First-principles data

DFT (r2SCAN) gives C substituting for N (site 2 of 3) in Ga6Al2N3As5 (P1) (1 in 6) a cell parameter a of 3.625 Å, a b of 6.462 Å, a length of lattice vector c of 12.29 Å, a doped-site bond distance d_avg, averaged over the 4 nearest neighbours of 2.009 Å and a ΔV_atom/V_atom of 0.340 %.
DFT (r2SCAN) gives As_Se (3-fold site) in BaSiSe3 (C2/m) (As doping level: 8.33%) a cell parameter a of 11.72 Å, a b of 9.493 Å, a length of lattice vector c of 5.280 Å, a doped-site bond distance d_avg, averaged over the 2 nearest neighbours of 2.369 Å and a ΔV_atom/V_atom of 0.433 %.
DFT (PBEsol) predicts that Gd2ZrO5 (gadolinium zirconium oxide) (Cmcm) has a cell parameter a of 4.110 Å, a b of 11.34 Å, a length of lattice vector c of 10.89 Å, a crystal density of 6.352 g/cc, a mean NN distance of 2.128 Å and a shortest interatomic contact of 2.025 Å.
DFT (r2SCAN) predicts that Ga_Pd in B2 PdIn (1/16 substitution) has a cell parameter a of 3.279 Å, a doped-site bond distance d_avg, averaged over the 8 nearest neighbours of 2.903 Å and a ΔV_atom/V_atom of 1.080 %.
DFT (r2SCAN) predicts that C_O (site 1 of 3) in Ba5Co5O14 (barium cobalt oxide) (P-3m1) (1/14 substitution) has a cell parameter a of 5.674 Å, a length of lattice vector c of 11.93 Å, a d_avg (doped site to nearest atom) of 1.567 Å and a ΔV_atom/V_atom of 1.631 %.
hybrid DFT (HSE06) predicts that LiCdInTe3 (lithium cadmium indium telluride) (P1) has a cell parameter a of 15.17 Å, a b of 4.558 Å, a length of lattice vector c of 6.492 Å, a crystal density of 5.047 g/cc, a mean NN distance of 2.762 Å and an average bond length from Te to its 4 closest atoms of 2.803 Å.
DFT (r2SCAN) gives Cr3PtN (R-3m) (remark: not the ground state; doubtful) a cell parameter a of 5.384 Å and a length of lattice vector c of 6.596 Å.
DFT (r2SCAN) predicts that Mg_Cd in CdAs2 (cadmium arsenide) (I4122) (1/8 substitution) has a cell parameter a of 8.039 Å, a length of lattice vector c of 4.695 Å, a doped-site bond distance d_avg, averaged over the 4 nearest neighbours of 2.692 Å and a ΔV_atom/V_atom of -0.558 %.
DFT (r2SCAN) predicts that Cs2BiF6 (cesium bismuth fluoride) (P-3m1) has a cell parameter a of 6.503 Å, a length of lattice vector c of 5.020 Å, a crystal density of 5.317 g/cc, a mean NN distance of 2.350 Å and a shortest interatomic contact of 2.139 Å.
DFT (PBEsol) gives a (010)-cut slab of Ag2PdF4 (silver palladium fluoride) (around 9 Å in thickness, indices relative to the ordered structure's axes) a cell parameter a of 4.016 Å, a b of 5.654 Å, a mean NN distance of 2.067 Å and a separation of the outermost nuclei along the surface normal of 8.085 Å.
DFT (r2SCAN) gives the W-Mo compound WMo3 (P2/m) a cell parameter a of 2.738 Å, a b of 4.456 Å and a length of lattice vector c of 5.230 Å.
hybrid DFT (HSE06) predicts that Se_Br (5-fold site) in CsBeBr3 (cesium beryllium bromide) (C2/m) (1/24 substitution) has a cell parameter a of 12.18 Å, a b of 9.562 Å, a length of lattice vector c of 6.117 Å, a d_avg (doped site to nearest atom) of 2.168 Å and a ΔV_atom/V_atom of 0.168 %.